Relaxed structures from a DFT study of interstitial Mg at the threading edge (a-type) dislocation in AlN (P63mc)

They can include metastable forms and reference structures, such as a clean host or a free molecule. Learned potentials proposed many of the starting structures, and made any amorphous part.

The defect in the dipole's cell (Al340MgN340, charge +2), relaxed in r2SCAN:
681
Lattice="26.4386 0 -0.0002 1.6211 26.9622 -0.0001 0 0 9.9566" pbc="T T T"
Al 22.155 16.156 0.014
Al 25.026 16.446 0.006
Al 1.509 16.7 0.002
Al 23.343 19.063 0.002
Al 26.3 19.347 0.032
Al 2.855 19.526 0
Al 22.203 24.471 0.013
Al 25.621 24.677 0.021
Al 24.422 22.061 0.067
Al 21.492 20.548 1.699
N 8.972 9.059 1.816
N 20.748 18.913 1.835
N 18.944 0.173 1.904
N 22.216 0.167 1.91
N 15.635 0.329 1.897
N 25.538 0.307 1.906
N 2.419 0.467 1.9
N 12.311 0.536 1.897
N 5.73 0.618 1.899
N 9.017 0.661 1.898
N 20.586 2.817 1.897
N 23.828 2.847 1.899
N 17.344 2.879 1.896
N 0.675 2.97 1.899
N 14.051 3.043 1.895
N 3.992 3.137 1.898
N 7.35 3.323 1.9
N 10.7 3.274 1.898
N 19.019 5.503 1.891
N 22.199 5.481 1.891
N 25.393 5.541 1.894
N 15.817 5.609 1.893
N 2.188 5.681 1.898
N 12.544 5.819 1.899
N 5.489 5.902 1.905
N 8.994 6.243 1.927
N 20.658 8.175 1.882
N 23.725 8.192 1.884
N 17.611 8.256 1.879
N 26.776 8.305 1.884
N 14.618 8.431 1.875
N 3.33 8.505 1.878
N 11.738 8.71 1.852
N 6.192 8.793 1.851
N 19.196 10.923 1.873
N 22.182 10.876 1.876
N 25.165 10.963 1.879
N 16.252 11.099 1.872
N 1.666 11.166 1.88
N 13.353 11.346 1.866
N 4.57 11.411 1.87
N 7.475 11.634 1.852
N 10.468 11.609 1.852
N 20.694 13.577 1.868
N 23.647 13.606 1.876
N 17.774 13.758 1.868
N 26.557 13.832 1.884
N 14.876 14.011 1.871
N 3.032 14.065 1.88
N 11.957 14.228 1.865
N 5.968 14.256 1.869
N 8.967 14.312 1.864
N 22.159 16.214 1.872
N 19.267 16.383 1.86
N 25.021 16.469 1.888
N 1.491 16.729 1.892
N 16.395 16.682 1.873
N 4.448 16.902 1.881
N 13.461 16.88 1.87
N 7.453 16.991 1.874
N 10.471 16.984 1.871
N 23.4 19.125 1.875
N 17.995 19.335 1.872
N 26.306 19.388 1.918
N 2.855 19.542 1.891
N 15.047 19.529 1.873
N 5.9 19.645 1.884
N 12.03 19.642 1.876
N 8.97 19.681 1.879
N 20.184 21.844 1.876
N 24.398 21.967 1.882
N 16.956 22.083 1.888
N 27.552 22.141 1.886
N 4.241 22.247 1.895
N 13.752 22.248 1.887
N 7.408 22.324 1.89
N 10.576 22.327 1.887
N 22.211 24.4 1.933
N 18.837 24.574 1.9
N 25.608 24.618 1.928
N 2.484 24.782 1.904
N 15.509 24.788 1.895
N 5.754 24.911 1.898
N 12.239 24.935 1.893
N 8.999 24.976 1.894
Al 18.458 21.083 2.449
Al 26.1 21.193 2.446
Al 18.954 1.998 2.475
Al 22.208 1.988 2.48
Al 15.665 2.14 2.472
Al 25.499 2.105 2.482
Al 2.37 2.26 2.479
Al 12.34 2.346 2.473
Al 5.7 2.424 2.476
Al 9.017 2.478 2.474
Al 20.602 4.622 2.477
Al 23.807 4.65 2.479
Al 17.395 4.684 2.475
Al 0.603 4.763 2.48
Al 14.143 4.841 2.476
Al 3.882 4.925 2.48
Al 7.256 5.122 2.493
Al 10.81 5.064 2.5
Al 19.106 7.299 2.478
Al 22.195 7.277 2.479
Al 25.287 7.336 2.481
Al 16.047 7.404 2.478
Al 1.913 7.47 2.483
Al 13.051 7.59 2.479
Al 4.898 7.662 2.483
Al 10.207 7.899 2.481
Al 7.695 7.963 2.493
Al 17.67 10.046 2.476
Al 20.674 9.96 2.478
Al 23.698 9.978 2.481
Al 26.697 10.096 2.482
Al 14.719 10.228 2.472
Al 3.205 10.298 2.478
Al 11.82 10.491 2.466
Al 6.099 10.559 2.472
Al 8.965 10.757 2.467
Al 22.176 12.643 2.481
Al 19.184 12.695 2.475
Al 25.163 12.737 2.484
Al 16.248 12.887 2.471
Al 1.65 12.956 2.481
Al 13.347 13.134 2.468
Al 4.562 13.191 2.476
Al 7.482 13.38 2.474
Al 10.441 13.359 2.471
Al 20.665 15.325 2.477
Al 23.655 15.352 2.494
Al 17.743 15.531 2.468
Al 26.562 15.61 2.49
Al 3.032 15.85 2.483
Al 14.86 15.802 2.469
Al 5.977 16.025 2.478
Al 11.936 16 2.471
Al 8.961 16.079 2.474
Al 22.132 17.927 2.493
Al 19.259 18.133 2.47
Al 24.965 18.224 2.463
Al 1.432 18.512 2.499
Al 16.443 18.474 2.468
Al 4.415 18.681 2.481
Al 13.5 18.662 2.471
Al 7.447 18.769 2.475
Al 10.488 18.763 2.472
Al 2.722 21.32 2.489
Al 15.285 21.303 2.461
Al 5.85 21.428 2.478
Al 12.133 21.424 2.469
Al 8.991 21.465 2.473
Al 20.457 23.649 2.456
Al 23.99 23.699 2.506
Al 17.104 23.879 2.462
Al 27.331 23.918 2.489
Al 4.159 24.036 2.479
Al 13.83 24.039 2.469
Al 7.392 24.115 2.475
Al 10.605 24.119 2.472
Al 22.198 26.271 2.48
Al 18.875 26.397 2.467
Al 25.535 26.415 2.493
Al 2.423 26.571 2.484
Al 15.548 26.594 2.47
Al 5.728 26.707 2.477
Al 12.258 26.739 2.471
Al 9.001 26.778 2.473
Mg 23.754 20.604 3.136
N 10.241 7.818 4.338
N 7.667 7.857 4.34
N 11.815 10.465 4.35
N 8.961 10.727 4.324
N 10.431 13.34 4.347
N 7.486 13.362 4.348
N 22.159 17.895 4.345
N 19.293 18.133 4.342
N 18.955 2.012 4.387
N 22.21 2 4.39
N 25.494 2.119 4.39
N 15.664 2.162 4.385
N 2.364 2.28 4.389
N 5.699 2.446 4.391
N 12.336 2.369 4.388
N 9.015 2.498 4.389
N 20.605 4.631 4.381
N 17.399 4.696 4.38
N 23.806 4.661 4.382
N 0.596 4.777 4.383
N 3.872 4.943 4.386
N 14.147 4.859 4.383
N 7.259 5.145 4.393
N 10.787 5.099 4.389
N 19.112 7.299 4.37
N 22.196 7.279 4.372
N 25.281 7.337 4.372
N 16.061 7.396 4.366
N 1.895 7.461 4.369
N 4.862 7.634 4.361
N 13.081 7.566 4.359
N 17.666 10.035 4.363
N 20.674 9.957 4.366
N 23.7 9.975 4.368
N 26.701 10.085 4.369
N 14.714 10.21 4.36
N 3.207 10.28 4.366
N 6.1 10.529 4.35
N 22.179 12.642 4.365
N 19.175 12.687 4.359
N 25.174 12.729 4.369
N 1.66 12.942 4.37
N 16.235 12.872 4.36
N 13.333 13.115 4.357
N 4.571 13.173 4.363
N 20.66 15.314 4.353
N 23.671 15.348 4.369
N 17.737 15.523 4.355
N 26.562 15.606 4.377
N 3.033 15.838 4.373
N 14.854 15.786 4.359
N 5.979 16.015 4.363
N 11.929 15.987 4.357
N 8.958 16.069 4.358
N 24.928 18.258 4.358
N 1.396 18.508 4.39
N 16.471 18.461 4.36
N 4.398 18.68 4.376
N 13.512 18.654 4.365
N 7.441 18.768 4.37
N 10.49 18.759 4.366
N 18.532 21.087 4.389
N 25.801 21.133 4.386
N 2.631 21.322 4.399
N 15.315 21.304 4.379
N 5.823 21.435 4.384
N 12.145 21.429 4.376
N 8.987 21.472 4.377
N 20.461 23.676 4.382
N 23.932 23.68 4.436
N 17.117 23.891 4.384
N 27.283 23.893 4.403
N 4.138 24.044 4.391
N 7.386 24.128 4.384
N 10.607 24.132 4.381
N 13.838 24.052 4.382
N 22.196 26.282 4.399
N 18.874 26.425 4.385
N 25.521 26.413 4.405
N 2.409 26.578 4.395
N 15.549 26.615 4.386
N 5.722 26.726 4.39
N 9 26.796 4.386
N 12.258 26.757 4.385
N 22.66 20.715 4.844
Al 12.549 5.829 4.937
Al 5.472 5.91 4.936
Al 8.977 6.303 4.859
Al 8.968 8.999 4.937
Al 18.936 0.218 4.966
Al 22.218 0.208 4.973
Al 25.539 0.336 4.974
Al 15.619 0.373 4.962
Al 2.42 0.495 4.969
Al 5.731 0.643 4.963
Al 12.301 0.567 4.96
Al 9.013 0.683 4.96
Al 20.586 2.845 4.965
Al 17.34 2.909 4.961
Al 23.832 2.877 4.966
Al 0.676 2.998 4.965
Al 14.045 3.075 4.957
Al 3.991 3.164 4.961
Al 7.349 3.347 4.953
Al 10.695 3.307 4.951
Al 19.021 5.516 4.96
Al 22.2 5.496 4.963
Al 15.823 5.622 4.954
Al 25.391 5.556 4.962
Al 2.178 5.694 4.957
Al 17.611 8.249 4.963
Al 20.658 8.173 4.965
Al 23.725 8.19 4.966
Al 26.775 8.297 4.966
Al 14.621 8.415 4.96
Al 3.324 8.487 4.964
Al 11.733 8.676 4.95
Al 6.198 8.751 4.953
Al 19.187 10.907 4.966
Al 22.182 10.862 4.97
Al 25.174 10.945 4.971
Al 1.679 11.142 4.968
Al 16.238 11.077 4.962
Al 13.336 11.319 4.957
Al 4.585 11.383 4.963
Al 7.484 11.602 4.957
Al 10.452 11.577 4.955
Al 20.683 13.55 4.971
Al 23.658 13.578 4.979
Al 17.753 13.732 4.964
Al 26.577 13.802 4.975
Al 3.053 14.036 4.97
Al 14.852 13.983 4.958
Al 5.984 14.232 4.964
Al 11.938 14.203 4.959
Al 8.965 14.293 4.959
Al 22.155 16.159 4.981
Al 19.252 16.341 4.97
Al 25.04 16.441 4.986
Al 1.511 16.698 4.983
Al 16.375 16.651 4.96
Al 4.462 16.883 4.973
Al 13.446 16.857 4.962
Al 7.457 16.978 4.966
Al 10.466 16.97 4.962
Al 20.794 18.808 5.03
Al 18.008 19.302 4.972
Al 26.284 19.345 5.001
Al 2.847 19.525 4.985
Al 15.056 19.509 4.967
Al 5.899 19.64 4.972
Al 12.032 19.634 4.965
Al 8.971 19.678 4.966
Al 20.057 22.004 5.046
Al 16.936 22.108 4.971
Al 27.427 22.114 4.993
Al 4.215 22.256 4.977
Al 7.403 22.334 4.968
Al 10.575 22.336 4.964
Al 13.749 22.258 4.964
Al 22.205 24.476 4.978
Al 18.799 24.648 4.964
Al 25.587 24.629 4.989
Al 2.474 24.794 4.979
Al 15.494 24.82 4.963
Al 5.753 24.931 4.969
Al 8.998 24.994 4.964
Al 12.232 24.956 4.962
Al 23.425 18.936 5.159
Al 24.155 21.979 5.226
N 11.738 8.71 6.831
N 6.192 8.792 6.829
N 8.972 9.059 6.794
N 13.354 11.347 6.844
N 4.57 11.41 6.848
N 7.475 11.634 6.831
N 10.468 11.609 6.83
N 20.695 13.583 6.846
N 17.781 13.773 6.848
N 14.878 14.013 6.848
N 11.958 14.229 6.843
N 5.969 14.256 6.848
N 8.967 14.312 6.842
N 22.156 16.221 6.836
N 19.293 16.421 6.841
N 16.402 16.684 6.849
N 13.465 16.88 6.849
N 10.473 16.984 6.849
N 20.853 19.074 6.815
N 18.02 19.337 6.842
Al 22.184 20.636 6.827
N 18.942 0.179 6.882
N 22.213 0.171 6.888
N 15.637 0.326 6.876
N 25.529 0.294 6.884
N 2.412 0.458 6.879
N 12.313 0.534 6.875
N 5.728 0.615 6.877
N 9.016 0.659 6.877
N 20.586 2.818 6.875
N 23.828 2.847 6.878
N 17.343 2.881 6.874
N 0.673 2.966 6.877
N 14.052 3.043 6.874
N 3.99 3.134 6.876
N 7.35 3.321 6.878
N 10.7 3.273 6.876
N 19.018 5.504 6.869
N 22.199 5.482 6.87
N 25.393 5.541 6.872
N 15.817 5.61 6.871
N 2.187 5.68 6.876
N 12.545 5.819 6.878
N 5.488 5.901 6.883
N 8.993 6.243 6.905
N 20.659 8.177 6.86
N 23.725 8.193 6.862
N 17.611 8.258 6.858
N 26.776 8.306 6.862
N 14.619 8.433 6.853
N 3.329 8.504 6.857
N 19.197 10.927 6.851
N 22.182 10.879 6.855
N 25.164 10.965 6.858
N 16.255 11.105 6.851
N 1.666 11.167 6.859
N 23.647 13.612 6.855
N 26.557 13.835 6.864
N 3.032 14.065 6.858
N 25.023 16.493 6.874
N 1.493 16.727 6.871
N 4.448 16.902 6.859
N 7.453 16.992 6.852
N 26.289 19.369 6.883
N 2.846 19.536 6.87
N 15.064 19.525 6.853
N 5.896 19.644 6.862
N 12.036 19.641 6.855
N 8.97 19.681 6.857
N 20.356 21.83 6.864
N 16.99 22.077 6.869
N 27.408 22.083 6.889
N 4.208 22.238 6.874
N 13.762 22.244 6.866
N 7.399 22.322 6.868
N 10.577 22.326 6.866
N 22.208 24.434 6.901
N 18.848 24.566 6.876
N 25.567 24.58 6.901
N 2.459 24.756 6.885
N 15.514 24.783 6.873
N 5.746 24.904 6.876
N 12.24 24.933 6.872
N 8.997 24.973 6.873
N 23.439 19.086 6.979
N 24.107 21.88 7.057
Al 11.821 10.492 7.445
Al 6.099 10.558 7.45
Al 8.965 10.757 7.445
Al 16.254 12.896 7.449
Al 13.349 13.136 7.447
Al 10.442 13.359 7.449
Al 17.762 15.554 7.449
Al 14.867 15.804 7.448
Al 11.939 16.001 7.45
Al 19.336 18.198 7.429
Al 13.509 18.663 7.449
Al 18.523 21.068 7.432
Al 2.659 21.313 7.449
Al 15.302 21.3 7.445
Al 12.137 21.423 7.447
Al 20.499 23.66 7.446
Al 17.114 23.874 7.448
Al 13.833 24.037 7.448
Al 15.55 26.591 7.449
Al 12.258 26.737 7.45
Al 18.952 2.001 7.454
Al 22.21 1.99 7.459
Al 15.666 2.139 7.452
Al 25.496 2.098 7.458
Al 2.367 2.254 7.457
Al 12.341 2.345 7.452
Al 5.699 2.422 7.454
Al 9.017 2.477 7.452
Al 20.602 4.622 7.455
Al 23.808 4.65 7.457
Al 17.394 4.685 7.454
Al 0.603 4.761 7.458
Al 14.143 4.841 7.454
Al 3.88 4.923 7.458
Al 7.255 5.121 7.471
Al 10.81 5.063 7.479
Al 19.106 7.3 7.456
Al 22.195 7.277 7.458
Al 25.287 7.336 7.46
Al 16.047 7.405 7.456
Al 1.912 7.469 7.461
Al 13.052 7.591 7.457
Al 4.897 7.661 7.461
Al 10.207 7.899 7.459
Al 7.695 7.962 7.471
Al 17.671 10.048 7.454
Al 20.675 9.962 7.456
Al 23.697 9.979 7.459
Al 26.697 10.097 7.46
Al 14.721 10.231 7.45
Al 3.205 10.298 7.456
Al 22.177 12.647 7.459
Al 19.187 12.7 7.454
Al 25.162 12.741 7.463
Al 1.65 12.958 7.46
Al 4.562 13.191 7.455
Al 7.483 13.381 7.452
Al 20.673 15.331 7.46
Al 23.657 15.364 7.469
Al 26.557 15.617 7.468
Al 3.031 15.85 7.462
Al 5.977 16.025 7.456
Al 8.962 16.079 7.452
Al 22.141 17.926 7.494
Al 24.961 18.258 7.527
Al 1.417 18.515 7.469
Al 16.469 18.473 7.451
Al 4.409 18.683 7.46
Al 7.445 18.77 7.453
Al 10.49 18.763 7.45
Al 25.865 21.118 7.485
Al 5.833 21.427 7.453
Al 8.988 21.465 7.45
Al 23.933 23.695 7.508
Al 27.29 23.881 7.459
Al 4.145 24.027 7.457
Al 7.388 24.112 7.453
Al 10.605 24.118 7.45
Al 22.196 26.284 7.461
Al 18.879 26.393 7.452
Al 25.525 26.397 7.458
Al 2.413 26.555 7.458
Al 5.724 26.702 7.455
Al 9 26.776 7.452
N 19.112 7.298 9.348
N 16.061 7.395 9.344
N 1.895 7.462 9.347
N 4.862 7.635 9.339
N 13.081 7.566 9.337
N 10.241 7.818 9.316
N 7.667 7.858 9.319
N 17.666 10.035 9.341
N 20.673 9.957 9.344
N 23.7 9.974 9.347
N 26.701 10.085 9.347
N 14.714 10.21 9.338
N 3.206 10.281 9.344
N 6.1 10.529 9.328
N 11.816 10.464 9.328
N 8.961 10.727 9.302
N 22.179 12.64 9.343
N 19.175 12.685 9.337
N 25.174 12.728 9.347
N 1.659 12.944 9.349
N 16.237 12.874 9.337
N 13.334 13.115 9.335
N 4.571 13.173 9.341
N 10.431 13.34 9.325
N 7.486 13.362 9.327
N 20.661 15.311 9.335
N 23.668 15.343 9.345
N 17.742 15.527 9.332
N 14.856 15.786 9.338
N 5.98 16.014 9.341
N 11.93 15.987 9.335
N 8.959 16.069 9.336
N 22.145 17.857 9.325
N 19.293 18.138 9.294
N 16.471 18.46 9.341
N 13.512 18.654 9.342
N 7.443 18.767 9.347
N 10.491 18.759 9.344
N 18.531 21.082 9.349
N 18.954 2.01 9.366
N 22.21 2.003 9.369
N 25.497 2.127 9.366
N 15.666 2.157 9.363
N 2.365 2.283 9.366
N 5.7 2.447 9.369
N 12.337 2.368 9.366
N 9.016 2.498 9.367
N 20.604 4.631 9.359
N 17.399 4.694 9.358
N 23.806 4.663 9.36
N 0.597 4.78 9.361
N 3.873 4.944 9.364
N 14.148 4.857 9.361
N 7.26 5.145 9.37
N 10.788 5.099 9.367
N 22.195 7.279 9.35
N 25.281 7.337 9.351
N 26.556 15.612 9.356
N 3.033 15.837 9.352
N 24.925 18.272 9.407
N 1.401 18.507 9.367
N 4.403 18.678 9.355
N 25.921 21.132 9.399
N 2.667 21.32 9.359
N 15.32 21.306 9.357
N 5.833 21.435 9.358
N 12.147 21.429 9.354
N 8.99 21.472 9.354
N 20.486 23.661 9.366
N 23.954 23.736 9.419
N 17.122 23.888 9.364
N 27.293 23.907 9.379
N 4.142 24.047 9.369
N 7.388 24.129 9.362
N 10.608 24.132 9.359
N 13.84 24.052 9.36
N 22.198 26.281 9.384
N 18.879 26.407 9.368
N 25.529 26.434 9.373
N 2.413 26.587 9.369
N 15.551 26.612 9.364
N 5.724 26.728 9.367
N 9.001 26.796 9.364
N 12.258 26.757 9.363
Al 8.977 6.303 9.837
N 21.79 20.596 9.799
Al 20.235 21.863 9.847
Al 18.936 0.213 9.944
Al 15.623 0.364 9.939
Al 2.423 0.5 9.946
Al 5.732 0.644 9.941
Al 12.303 0.565 9.938
Al 9.014 0.684 9.938
Al 20.585 2.845 9.943
Al 17.34 2.908 9.939
Al 23.832 2.879 9.944
Al 0.678 3.002 9.943
Al 14.046 3.073 9.935
Al 3.992 3.166 9.939
Al 7.349 3.348 9.931
Al 10.695 3.307 9.929
Al 19.021 5.516 9.939
Al 22.2 5.496 9.941
Al 15.823 5.621 9.933
Al 25.391 5.557 9.94
Al 2.179 5.695 9.934
Al 12.55 5.828 9.915
Al 5.472 5.911 9.914
Al 17.611 8.248 9.941
Al 20.658 8.173 9.943
Al 23.725 8.19 9.944
Al 26.775 8.298 9.944
Al 14.621 8.415 9.938
Al 3.324 8.488 9.942
Al 11.733 8.676 9.928
Al 6.198 8.751 9.932
Al 8.969 8.999 9.915
Al 19.186 10.906 9.944
Al 22.182 10.861 9.948
Al 25.174 10.944 9.949
Al 1.678 11.143 9.946
Al 16.238 11.078 9.939
Al 13.337 11.319 9.935
Al 4.585 11.383 9.941
Al 7.485 11.602 9.936
Al 10.453 11.577 9.933
Al 20.682 13.549 9.949
Al 17.755 13.735 9.939
Al 3.053 14.036 9.948
Al 14.853 13.983 9.936
Al 5.984 14.232 9.942
Al 11.938 14.203 9.937
Al 8.965 14.293 9.937
Al 19.26 16.358 9.938
Al 16.378 16.652 9.938
Al 13.448 16.858 9.939
Al 7.458 16.978 9.943
Al 10.466 16.97 9.94
Al 20.801 18.895 9.899
Al 18.014 19.305 9.941
Al 15.057 19.511 9.942
Al 5.903 19.64 9.949
Al 12.033 19.634 9.942
Al 8.972 19.678 9.944
Al 16.962 22.098 9.935
Al 27.507 22.131 9.944
Al 4.233 22.257 9.949
Al 7.408 22.334 9.945
Al 10.577 22.337 9.942
Al 13.753 22.258 9.94
Al 18.821 24.612 9.941
Al 15.499 24.816 9.94
Al 5.757 24.934 9.947
Al 9 24.995 9.942
Al 12.234 24.956 9.94
Al 22.219 0.211 9.951
Al 25.546 0.349 9.95
Al 23.658 13.577 9.955
Al 26.574 13.805 9.951
Al 4.462 16.882 9.95
Al 2.486 24.808 9.954
